First-principles data

With r²SCAN molecular dynamics, we obtain for one impact of a neutral 50 eV Ar atom on free sheet of graphene (incident along the normal, on a line that passes 1.10 Å from C at the top and 1.11 Å from C at the top, slab at 0 K, depths below the host's highest atom, negative above it) (remark: one trajectory, not a mean) a depth of the projectile (at 0.8 fs) of -3.22 Å, a depth of the projectile (at 5 fs) of -2.57 Å, a depth of the projectile (at 9.2 fs) of -1.93 Å, a depth of the projectile (at 13.5 fs) of -1.32 Å, a depth of the projectile (at 16.3 fs) of -0.98 Å and a depth of the projectile (at 19.4 fs) of -0.67 Å.
With r²SCAN molecular dynamics, we obtain for one impact of a neutral 15 eV He atom on bare (100) face of W (incidence along the surface normal, impact parameter 1.18 Å with respect to first-layer W and 1.37 Å with respect to W at 1.5 Å depth, surface temperature 0 K, depth counted downward from the top host atom) (remark: one trajectory, not a mean) a depth of the projectile (at 614.8 fs) of 1.24 Å.
Calculations on one impact of a neutral 25 eV Cl atom on fluorinated monoclinic HfO<sub>2</sub>(-111) surface with 18.3 F atoms per nm² (normal incidence, impact parameters 1.14 Å to F (1.0 Å above the surface) and 1.30 Å to Hf (0.5 Å below), slab at 0 K, depth measured from the topmost host atom, positive inward) with r²SCAN molecular dynamics (remark: one trajectory, not a mean) yield a depth of the projectile (at 0.8 fs) of -3.99 Å, a depth of the projectile (at 6.2 fs) of -3.36 Å, a depth of the projectile (at 11.6 fs) of -2.73 Å, a depth of the projectile (at 17.1 fs) of -2.10 Å, a depth of the projectile (at 23.3 fs) of -1.49 Å and a depth of the projectile (at 30.4 fs) of -0.90 Å.
With r²SCAN molecular dynamics, we obtain for one impact of a neutral 25 eV H atom on amorphous SiO<sub>2</sub> with Si-CH<sub>3</sub> at a density of 4.1 nm⁻² (incident along the normal, on a line that passes 0.98 Å from H 1.2 Å above the top and 1.54 Å from H 1.4 Å above the top, slab at 0 K, at the moment of the greatest force on the projectile) (remark: the slab is thin for this impact; one trajectory, not a mean; a learned potential made the glass) a depth of the projectile (below the host's highest atom, negative above it) of 7.70 Å.
Calculations on one impact of a neutral 50 eV Ar atom on Si(100)-(2×1), with one Br on each dimer atom (incident at 30° from the normal, on a line that passes 1.79 Å from Br 2.1 Å above the top and 1.40 Å from Si at the top, slab at 0 K, depths below the host's highest atom, negative above it) with r²SCAN molecular dynamics (remark: one trajectory, not a mean) yield a depth of the projectile (at 0.8 fs) of -5.95 Å, a depth of the projectile (at 5 fs) of -5.39 Å, a depth of the projectile (at 9.2 fs) of -4.83 Å, a depth of the projectile (at 13.4 fs) of -4.27 Å, a depth of the projectile (at 17.7 fs) of -3.72 Å and a depth of the projectile (at 22.2 fs) of -3.21 Å.
Calculations on one impact of a neutral 25 eV F atom on bare (111) face of Cu (projectile launched perpendicular to the surface, aimed to miss one top-layer copper atom by 0.71 Å and another by 1.90 Å, 0 K target, depths taken from the highest host atom, negative above it) with r²SCAN molecular dynamics (remark: one trajectory, not a mean) yield a depth of the projectile (at 23.3 fs) of -0.53 Å, a depth of the projectile (at 29.8 fs) of -0.78 Å, a depth of the projectile (at 41.6 fs) of -1.54 Å, a depth of the projectile (at 53.7 fs) of -2.32 Å, a depth of the projectile (at 66.5 fs) of -3.00 Å and a depth of the projectile (at 80 fs) of -3.60 Å.
Calculations on one impact of a neutral 25 eV Cl atom on bare amorphous InGaZnO4 (incident along the normal, on a line that passes 0.86 Å from O 2.0 Å below the top and 1.02 Å from Zn 2.0 Å below the top, slab at 0 K, depths below the host's highest atom, negative above it) with r²SCAN molecular dynamics (remark: one trajectory, not a mean; a learned potential made the glass) yield a depth of the projectile (at 32.7 fs) of 1.32 Å, a depth of the projectile (at 49.4 fs) of 1.34 Å, a depth of the projectile (at 101.9 fs) of 1.31 Å, a depth of the projectile (at 143.1 fs) of 1.59 Å, a depth of the projectile (at 185.1 fs) of 1.43 Å and a depth of the projectile (at 269.7 fs) of 1.59 Å.
Calculations on one impact of a neutral 15 eV Ar atom on (2×1)-O phase on Mo(110), with half a monolayer of O in threefold hollow sites (incident along the normal, on a line that passes 0.97 Å from Mo 0.1 Å below the top and 1.70 Å from Mo at the top, slab at 0 K, depths below the host's highest atom, negative above it) with r²SCAN molecular dynamics (remark: one trajectory, not a mean) yield a depth of the projectile (at 1.3 fs) of -4.01 Å, a depth of the projectile (at 8.9 fs) of -3.36 Å, a depth of the projectile (at 16.6 fs) of -2.71 Å, a depth of the projectile (at 24.4 fs) of -2.06 Å, a depth of the projectile (at 33 fs) of -1.43 Å and a depth of the projectile (at 37.4 fs) of -1.22 Å.
With r²SCAN molecular dynamics, we obtain for one impact of a neutral 35 eV Ar atom on clean Si<sub>0.5</sub>Ge<sub>0.5</sub>(100)-p(2×2) surface with buckled dimers (incidence along the surface normal, impact parameter 0.80 Å with respect to first-layer Ge and 1.81 Å with respect to Ge at 1.5 Å depth, surface temperature 0 K, depth counted downward from the top host atom) (remark: one trajectory, not a mean) a depth of the projectile (at 1 fs) of -3.77 Å, a depth of the projectile (at 6 fs) of -3.12 Å, a depth of the projectile (at 11 fs) of -2.47 Å, a depth of the projectile (at 16.2 fs) of -1.82 Å, a depth of the projectile (at 21.8 fs) of -1.19 Å and a depth of the projectile (at 23.1 fs) of -1.07 Å.
Calculations on one impact of a neutral 5 eV H atom on amorphous Al<sub>2</sub>O<sub>3</sub> (bare surface) (normally incident, aimed 0.79 Å from O at depth 0.6 Å and 0.88 Å from Al at depth 1.2 Å, substrate temperature 0 K, depths relative to the highest substrate atom, negative above it) with r²SCAN molecular dynamics (remark: one trajectory, not a mean; a learned potential made the glass) yield a depth of the projectile (at 12.9 fs) of 0.02 Å, a depth of the projectile (at 15.3 fs) of -0.33 Å, a depth of the projectile (at 17.7 fs) of -0.69 Å, a depth of the projectile (at 20 fs) of -1.06 Å and a depth of the projectile (at 22.3 fs) of -1.43 Å.
Calculations on one impact of a neutral 25 eV H atom on single layer of WSe<sub>2</sub> (along the surface normal, projectile path 0.51 Å from Se at the top and 1.48 Å from W 1.7 Å down from the top, 0 K slab, depths from the highest atom of the host, negative above it) with r²SCAN molecular dynamics (remark: the pseudopotentials make the closest collision's repulsion too low; one trajectory, not a mean) yield a depth of the projectile (at 15.5 fs) of -2.97 Å.